DFT results

Ru atom inserted into amorphous CaMgSi2O6, for q = 0, averaged over cells with only the lowest-energy site of each counted | r²SCAN (remark: this method missed its lab check; a learned potential made the glass) | nearest-neighbor distance of Ru: 2.06 Å